| crystal | symmetry | theory | result |
|---|---|---|---|
| ScWN3 | P21/m | r²SCAN | mean Bader charge (Sc) 1.98 e; mean Bader charge (W) 2.56 e; mean Bader charge (N) -1.51 e |
| LaRuAl4Ge2 | P4/mmm | r²SCAN | field gradient Vzz (Ge) 6.07 ×10²¹ V/m²; field gradient's asymmetry (Ge) 0.00; quadrupole coupling size (Ge) 28.8 MHz; highest NQR line (Ge) 4.80 MHz |
| Na6Po2O | P-3m1 | HSE06 | calculated band gap 1.39 eV |
| La3HfN4 | Cmmm, no. 65 | r²SCAN | electrons per atom (filled shells, La 5d) 1.5; band centre from the Fermi level (filled shells, La 5d) -2.74 eV; electrons per atom (filled shells, La 4f) 0.2; band centre from the Fermi level (filled shells, La 4f) -2.28 eV; electrons per atom (filled shells, Hf 5d) 2.0; band centre from the Fermi level (filled shells, Hf 5d) -3.11 eV |
| Mg4Pt15Sn | P4/mmm | r²SCAN | formation energy -0.58 eV/atom |
| Ti4Nb2Bi | C2, no. 5 | r²SCAN | mean Bader basin volume (Ti) 14.2 Å³; mean Bader basin volume (Nb) 22.0 Å³; mean Bader basin volume (Bi) 29.6 Å³ |
| YSn | Cmcm, no. 63 | r²SCAN | magnetic moment 0.04 μB/atom |
| MnFe2(PO4)3 | Pm | r²SCAN+U | nearest neighbours (P–O) 1.51 Å; nearest neighbours (Mn–O) 1.86 Å; nearest neighbours (Fe–O) 1.91 Å |
| LaNiRhSn2 | P4/nmm, no. 129 | r²SCAN | elastic constant (C11) 174 GPa; elastic constant (C12) 65.3 GPa; elastic constant (C13) 89.9 GPa; elastic constant (C33) 153 GPa; elastic constant (C44) 51.9 GPa; elastic constant (C66) 53.4 GPa |
| Ca2MgAu3Ga4 | P-4m2 | r²SCAN | bulk modulus 75 GPa |
| NaPtO3 | R-3, no. 148 | r²SCAN | volume 12.6 Å³/atom |
| Pr3Si2O8Cl | C2/c, no. 15 | r²SCAN shifted to the HSE06 gap | refractive index at 589 nm (at 40° from c) 1.85; refractive index at 589 nm (along b) 1.86; refractive index at 589 nm (at 32° from a) 1.88 |